DFT results

| Compound | Symmetry | System | Theory | Result |
|---|---|---|---|---|
| tetragonal ZrAg2 | I4/mmm | - | LDA | density of states within about 0.2 eV of the Fermi energy 0.569 states/eV per atom; mean Fermi speed 2.470 10⁵ m/s |
| FePt4Pd | - | film, in (101) orientation,, roughly 11 Å in thickness, outermost Pt sites occupied by Co | r2SCAN | density of states within about 0.2 eV of the Fermi energy 0.771 states/eV per atom; electron spin polarization in an energy window around E_F -41.69 %; maximum atom-resolved spin moment 3.338 Bohr magnetons |